Simulation summary

Compound; Symmetry; Case; Functional; Remark; Result
orthorhombic TaGeW2Si2; Amm2, No. 38; -; r2SCAN+SOC; -; calculated bandgap energy 0.00 eV
orthorhombic FePt3Ni2; Cmmm, No. 65; -; PBEsol; -; magnetic moment 0.93 μB/atom
tetragonal CaPdRuGe2; I-4m2, No. 119; -; r2SCAN; -; volume per atom 18.2 Å^3/atom
monoclinic HgScAlSe2Te2; C2, No. 5; -; PBEsol; doubtful; effective mass of electrons 0.21 m₀
tetragonal Os4FeGa5; P4/mmm, No. 123; -1.6% equibiaxial strain in (110); r2SCAN; -; magnetic moment 0.22 μB/atom
orthorhombic Zr2S2TeSe; Pmc2_1, No. 26; -; HSE06+D3(BJ); -; calculated bandgap energy 0.29 eV
rhombohedral ScInSe2; R-3m, No. 166; keeping the DyInSe2 lattice; PBEsol; -; "VRH shear modulus G 21.32 GPa; modulus of elasticity (Hill average) 52.22 GPa; C11 59.40 GPa; C12 13.80 GPa; C13 19.32 GPa; C33 61.67 GPa"
tetragonal ordered In0.75Ga0.25Sb; I-42m, No. 121; -; HSEsol; -; calculated direct gap E_g,dir 0.222 eV
MnAlB; Cmmm; -; PBEsol; -; Debye temperature from elastic wave velocities 562.8 K
tetragonal Ba2Ca2SbBiSe; I4mm, No. 107; -; PET-MAD-S 1.6 (machine-learned potential); -; lowest Γ-point phonon frequency excluding acoustic modes (imaginary reported as negative) 37.70 cm⁻¹
VO2; I41/amd; -; optB86b-vdW; doubtful: it includes the strain energy of another functional's geometry; total energy relative to the CaF₂-type structure -236.4 meV/atom
tetragonal NbV3; P4/nmm, No. 129; -; LDA; -; volume per atom 13.8 Å^3/atom
hexagonal Ti2Sn; P6_3/mmc, No. 194; -; r2SCAN; doubtful: the average over energy may be far from the value at the Fermi level itself, and can even change the other way; DOS near E_F (about ±0.2 eV) 0.472 states/eV per atom
tetragonal MgLi2SiTe4; I-42m, No. 121; -; r2SCAN; -; enthalpy of formation -0.74 eV atom⁻¹
cubic Sr2NiO4; Fd-3m, No. 227; -; PBEsol+U; -; max. atomic spin moment m_s 2.051 Bohr magnetons
triclinic C5H4N2O3Se2; P-1, No. 2; at 2 gigapascals; rVV10; -; calculated bandgap energy 1.78 eV